First-principles data

Crystal	Space group	System	Method	Mean atomic volume [Å³/atom]
tetragonal Pd6SbTe2	I4mm	under biaxial strain of -1% in the (001) plane	GGA-PBEsol	18.5